Computed values

Formula  System  Theory  Shortest hydrogen bond (O-H···Br, from the surface's H to the acceptor) [Å]  Largest change in Br-Ge bond length on adsorption [Å]
GeBr₄ on the (101) face of low-cristobalite SiO₂ bearing 4.9 single silanol groups per nm²  coverage 0.61 per nm², intact  r2SCAN+rVV10  2.48  0.025